With r²SCAN+SOC, we obtain for the (101) surface of Ba2RhPdGa (space group P4/nmm) (8.5 Å film) (remark: doubtful: it includes the strain energy of another functional's geometry) a surface formation energy of 0.72 J/m2.
Calculations on the (110) surface plane of cubic Sc2IrCo (space group Fm-3m, #225) (slab thickness = 8.9 Å) with HSE06 (remark: doubtful: it includes the strain energy of another functional's geometry) yield a surface formation energy of 1.89 J/m2.
With PET-MAD-S 1.6 (machine-learned potential), we obtain for the (111) surface plane of cubic Mg6In2N (space group Fm-3m, #225) (slab thickness = 20.4 Å) a surface formation energy of 0.64 J/m2.
Calculations on the (100) surface plane of tetragonal UIr2Si2 (space group P4/nmm, #129) (slab thickness = 6.1 Å) with PBEsol (remark: not the ground state) yield a surface formation energy of 2.18 J/m2.
Calculations on the (100) surface plane of tetragonal Y3CBi (space group P4/mbm, #127) (slab thickness = 10.3 Å) with SG4 (remark: doubtful: it includes the strain energy of another functional's geometry) yield a surface formation energy of 1.20 J/m2.
Calculations on the (010) surface plane of orthorhombic TiRh2 (space group Pnma, #62) (slab thickness = 8.2 Å) with r²SCAN yield a surface formation energy of 2.37 J/m2.
With HSE12, we obtain for the (0001) surface plane of hexagonal niobium digermanide (space group P6422, #181) (slab thickness = 13.5 Å) (remark: doubtful: it includes the strain energy of another functional's geometry) a surface formation energy of 2.13 J/m2.
With PBEsol, we obtain for the (001) surface of LaIrAl2 (space group Cmcm) (11.0 Å film) a surface formation energy of 1.48 J/m2.
With TM, we obtain for the (11-20) surface plane of hexagonal YTlSSe (space group P63mc, #186) (slab thickness = 6.0 Å) (remark: doubtful: it includes the strain energy of another functional's geometry) a surface formation energy of 0.77 J/m2.
With r²SCAN+rVV10, we obtain for the (100) surface plane of tetragonal In2Ga3Sb5 (space group I-4m2, #119) (slab thickness = 8.9 Å) (remark: doubtful: it includes the strain energy of another functional's geometry) a surface formation energy of 0.60 J/m2.
Calculations on the (001) surface of TiV2Si6 (space group C222) (12.8 Å film) with r²SCAN+D3(BJ)-ATM yield a surface formation energy of 2.61 J/m2.
Calculations on the (100) surface plane of tetragonal rubidium copper trichloride (space group I4/mmm, #139) (slab thickness = 10.2 Å) with r²SCAN+SOC (remark: doubtful: it includes the strain energy of another functional's geometry) yield a surface formation energy of 0.21 J/m2.